DFT results

reaction of adsorbed MoO₂(NH₂)Br with adsorbed H to produce adsorbed MoO₂(NH₂) and HBr on the Mo/N-terminated (001) surface of β-Mo₂N | harmonic transition-state theory on optB88-vdW//rev-vdW-DF2 (remark: the same calculation in rev-vdW-DF2 missed its lab check on barriers; the program warned about an electronic state; probably too high; no saddle, and the path may rise further) | log10 of the forward reaction rate per site in s⁻¹ at unit coverages and 200 °C -11.5 | log10 of the forward reaction rate per site in s⁻¹ at unit coverages and 300 °C -6.9 | log10 of the forward reaction rate per site in s⁻¹ at unit coverages and 400 °C -3.7
Ti at the Cu(111)/N-terminated wurtzite AlN(000-1) coincidence interface, substituting for Cu 0.8 Å from the interface plane, one solute atom per 0.72 nm², matched at 13:9 surface cells, rotated by 13.9°, AlN strained by -2.2% and -2.2% | r²SCAN (remark: not checked against measurements; an idealized interface, with no sites tried inside the AlN) | dopant or impurity segregation energy, bulk Cu substitutional site as zero (negative if trapped) -2.13 eV
a-HfO₂ (6.7 OH/nm²), reaction O-H* + HfI4 → O-HfI3* + HI at a full inhibitor layer of (dimethylamino)trimethylsilane (bound by SiMe3(NMe2) + H* → SiC3H9* + C2H7N; 2.5 per nm²), 1.19 nm² cell | HSE06-D3(BJ)//r2SCAN+rVV10 (remark: not checked against measurements; one patch of a glass that a learned potential made) | transition-state level, with the zero of energy at the separated reactants -0.13 eV | surface reaction barrier starting from the adsorbed state 1.44 eV | shift of the transition-state energy by the inhibitor, inhibited less uninhibited surface, each at its best site 2.48 eV | final-state energy with products adsorbed, relative to reactants at infinite separation -1.50 eV | reaction energy from the separated reactants to the separated products -1.06 eV
Pt-doped Mo(111) (one substitutional dopant, site 0.7 Å below the surface) | rev-vdW-DF2 | h_Pt above the clean-surface top atomic plane -0.90 Å | distance of Pt from the ideal lattice position 0.18 Å | distance from the platinum atom to its nearest molybdenum neighbor 2.59 Å | Bader effective charge of Pt -1.25 e | maximum host-atom displacement Δr_max 0.15 Å
regular near-interface C-C bond in SiO₂/polar-face 4H-SiC (model 4), 1.1 Å into the 4H-SiC from interface 1, the Si face, (0001), of 4H-SiC against SiO2, total charge 0, reaction: C-C + H2O → C-OH + H-C | RPBE (remark: one path at one site in one model; not checked against measurements) | barrier for the forward reaction 3.46 eV | reverse barrier 1.63 eV | reaction energy ΔE_r (E_FS − E_IS) 1.83 eV
tetragonal (P42/nmc) ZrO2 with Cr on 6.25% of the cation sites and compensating vacancies on 1.56% of the O sites, stress-free, one quasi-random Zr30Cr2O63 cell | r2SCAN+rVV10 | effective coordination number of chromium 5.4 | average bond length of Cr 1.982 Å | effective coordination number of zirconium 6.5 | average bond length of Zr 2.146 Å | effective coordination number of oxygen 3.2 | average bond length of O 2.133 Å
Ca-doped wurtzite Al₀.₆₇Sc₀.₃₃N with 6.25% cation substitution and compensating N vacancies on 2.08% of N sites, stress-free, one quasi-random Al29Sc16Ca3N47 cell | r2SCAN+rVV10 | V per cation 23.66 Å3 | c/a ratio 1.498 | mean wurtzite u value 0.4070
bare TiN(100), C atom (bonded to 2 O, and to N of the surface) of intact adsorbed CO2, coverage 0.86 per nm² | r2SCAN+rVV10 | C–O bond length 1.27 Å | r(C_ads–N_surf) 1.40 Å | z − z(top heavy atom of the adsorbate-free surface) 1.3 Å
the reaction Mo((CH3)3CN)(N(CH3)2)* → Mo(N(CH3)2)* + (CH3)3CN* on Si-terminated hexagonal MoSi2(10-11) | RPBE//rev-vdW-DF2 (remark: this method puts whole depositions too far uphill) | reaction energy E_rxn, non-interacting separate adsorbates -0.93 eV
amorphous InGaZnO_x (In/Ga/Zn molar ratio 2/1/1), O atom (bonded to 2 In and 2 Zn at 1.94 to 2.25 Å), defect-free, quenched sample 6 | LAK on r2SCAN geometries (remark: such values missed their lab check; a learned potential made the glass) | electric quadrupole coupling constant C_Q of the O-17 nucleus 1.94 MHz
electron-impact ion-pair formation from gas-phase YH₂(OH) giving YH(OH)⁺ and H⁻ | CCSD(T)//ωB97X-D3(BJ) (remark: not checked against measurements) | 0 K thermochemical threshold energy 8.21 eV
amorphous InGaZnO_x (In/Ga/Zn molar ratio 1/1/4), O atom (bonded to 1 In, 1 Ga and 1 Zn; 3.04 Å from the defect) at an O vacancy (charge 0; the missing O was bonded to 1 In, 1 Ga and 1 Zn; nearest metals In at 1.1 Å, Zn at 1.8 Å, Ga at 2.9 Å, Zn at 3.1 Å and Zn at 3.3 Å) | LAK on r2SCAN geometries (remark: such values missed their lab check; a learned potential made the glass) | electric quadrupole coupling constant C_Q of the O-17 nucleus 3.80 MHz
180° (010) wall between ferroelectric domains of Pca21 orthorhombic Hf₀.₉₂₉Si₀.₀₇₁O₂, with the tetragonal pattern reversed and the polar layers in register, which is locally Pbca, one random arrangement of 168 sites | r2SCAN+rVV10 (remark: not checked against measurements) | domain-wall energy 13 mJ/m²
O vacancy near the interface of SiO₂ on the polar faces of GaN, 5.9 Å into the amorphous SiO2 from interface 2, the N face, (000-1), of GaN against SiO2, at a site bonded to 2 Si | HSE (remark: one site in one model) | total spin moment in charge state +2 0.00 Bohr magnetons | d(Si–Si), shortest across the vacancy in the +2 charge state 5.32 Å
additional Mo atom in organosilicate glass (SiCOH) with a 25% fraction of CH₂ bridging groups, charge 0, mean over cells' lowest sites | HSE06 on r2SCAN geometries (remark: not checked against measurements; the glass is a bond-switching model) | solution energy relative to an isolated Mo atom -0.59 eV
reaction Al(C2H5)(Cp)* → Al(C2H5)* + (Cp)* on Al/Ir-terminated IrAl(110) | rev-vdW-DF2 (remark: this method puts whole depositions too far uphill) | reaction energy E_rxn, non-interacting separate adsorbates 0.18 eV